HSE06+D3(BJ)//r2SCAN+rVV10 gives monolayer WS$_2$ with an adsorbed Bi_6 cluster (adsorbed without reacting with the surface) (remark: the same calculation in r2SCAN+rVV10 missed its lab check; the program warned about an electronic state) a total energy difference, heaped or upright configuration minus flat-lying configuration of -1.97 eV.
r2SCAN+rVV10 predicts that Co4 cluster adsorbed on clean RuAl(110) (adsorbed without reacting with the surface) (remark: this method missed its lab check; a larger cell may hold a lower, longer shape; the program warned about an electronic state; the slab's magnetism may be an artefact) has a total energy difference, heaped or upright configuration minus flat-lying configuration of 1.46 eV.
rev-vdW-DF2 gives monolayer MoSe$_2$ with an adsorbed Ti_3 cluster (adsorbed without reacting with the surface) (remark: the same calculation in r2SCAN+rVV10 missed its lab check; rests on an intact structure that is metastable against reacting with the surface) a total energy difference, heaped or upright configuration minus flat-lying configuration of 2.30 eV.